GeLaSb (Cmcm, No. 63) by r2SCAN+rVV10 → magnetization M 0.0 μB/atom
ZrSiTe (zirconium silicon telluride) (P4/nmm, No. 129) by GGA-PBEsol → density ρ 6.58 g/cm^3, density of states at the Fermi level 0.10 per eV per atom [experiment: density 6.309 g/cm³ (tetragonal, X-ray density from lattice parameters)]
rhombohedral bismuth triselenide (R-3m, No. 166) by r2SCAN+rVV10 → density ρ 7.48 g/cm^3, signed distance to the hull of all other phases (positive above) -72 meV/atom, atomization energy per atom 3.08 eV/atom [experiment: density 7500 kg/m³, cohesive energy 2.62 eV per atom (heats of formation)]
CsF5 (cesium fluoride) (Imm2, No. 44) by r2SCAN with independent particles and HSE06's gap, at long wavelengths → zero-frequency birefringence at the independent-particle level 0.568, static refractive index in the independent-particle approximation 1.74
tetragonal LaVO4 (I41/amd), temperature: 300, grain: 20 by Boltzmann equation in r2SCAN → directionally averaged lattice thermal conductivity κ_L at 300 K from the r2SCAN phonon BTE 8.10 W m-1 K-1, lattice thermal conductivity along the least conductive direction at 300 K (BTE, r2SCAN) 7.16 W m-1 K-1, r2SCAN Boltzmann-transport lattice thermal conductivity anisotropy (highest/lowest direction) at 300 K 1.39, r2SCAN BTE mode-averaged phonon linewidth normalized by frequency at 300 K 1.8 %, relative coherence contribution to the lattice thermal conductivity at 300 K (BTE, r2SCAN) 4 %, phonon thermal conductivity for 20 nm grains at 300 K calculated with r2SCAN 3.4 W m-1 K-1
BaZnF4 (barium zinc fluoride) (I41/a, No. 88) by r²SCAN → ion-clamped dielectric constant (r²SCAN) 2.25
BrFSn (Pnma, No. 62) by r2SCAN+rVV10 → formation energy -1.7 eV/atom
Li2Zr2P3 (lithium zirconium phosphide) (R-3m, No. 166) by r²SCAN → formation energy -1.2 eV/atom